Simulation summary

| compound | symmetry | system | theory | remark | result |
|---|---|---|---|---|---|
| S$_3$SeVW | P3m1, trigonal | S$_{\mathrm{W}}^{0}$, 24-atom cell | PBE+D3(BJ) | - | density of states within about 0.4 eV of the Fermi level 0.472 states/eV per atom; spin polarisation near the Fermi level -8.40 %; net spin moment of the cell 2.976 μB; largest spin moment on one atom 0.605 μB |
| NbRu$_4$TaTi$_2$ | P4/mmm, tetragonal | - | rSCAN | doubtful | density of states within about 0.4 eV of the Fermi level 0.757 states/eV per atom |
| PtSe | P4$_2$/mmc, tetragonal | - | r²SCAN | - | density of states within about 0.4 eV of the Fermi level 0.160 states/eV per atom |
| S$_2$Se$_2$VW | P3m1, trigonal | Bi$_{\mathrm{W}}$, 1 in 4 | LDA | - | density of states within about 0.4 eV of the Fermi level 0.563 states/eV per atom; spin polarisation near the Fermi level -9.96 %; net spin moment of the cell 1.909 μB; largest spin moment on one atom 0.493 μB |
| Ta2Se | P4/nmm | S substituting for Se, 1 in 8 | r²SCAN+D3(BJ) | - | density of states within about 0.4 eV of the Fermi level 0.508 states/eV per atom |
| Ag$_3$In$_4$Sb | Pm, monoclinic | Pb$_{\mathrm{Ag}}$ (next to 1 Ag and 6 In), 8.33% Pb | LDA | - | density of states within about 0.4 eV of the Fermi level 0.362 states/eV per atom |
| O$_8$Ti$_2$VZr | C222, orthorhombic | - | GGA-PBE | doubtful | density of states within about 0.4 eV of the Fermi level 0.270 states/eV per atom; spin polarisation near the Fermi level 92.83 % |
| lithium nitridoferrate(III) | C2/c, monoclinic | V$_{\mathrm{Fe}}^{0}$, 24-atom cell | GGA-PBEsol | - | density of states within about 0.4 eV of the Fermi level 0.336 states/eV per atom; spin polarisation near the Fermi level 8.90 %; net spin moment of the cell 5.513 μB; largest spin moment on one atom 1.377 μB |